Calculated properties

Ca2ZnN2 [I4/mmm] | r²SCAN + SOC (remark: The undoped crystal's own electrons and holes change the coefficient by 10 μV/K or more up to 10¹⁹ per cm³ at 900 K, and the second set's often at heavier doping and lower temperature too. Those values hang on the gap, and on giving electrons and holes the same relaxation time. r2SCAN usually makes a gap too narrow. HSE06 gives these bands a gap of 1.63 eV) | Seebeck coefficient S (undoped, DOS scattering, 600 K) 293 μV K⁻¹ | Seebeck coefficient S (undoped, DOS scattering, 900 K) 139 μV K⁻¹
ordered Mg$_{0.2}$Cd$_{0.8}$Se [I$\bar{4}$] | r²SCAN + SOC | Seebeck coefficient S (undoped, DOS scattering, 900 K) -765 μV K⁻¹